Simulation summary

compound; symmetry; functional; result
MnCO₃; P2/c; r²SCAN+U; ΔE to next VB (same spin) 0.00 eV
NbO₂I; Pnma; r²SCAN+rVV10; "hole DOS mass mdh 1.9 m₀; VB effective density of states at 300 K 6.5e+19 cm⁻³; splitting of the top two valence bands 0.00 eV"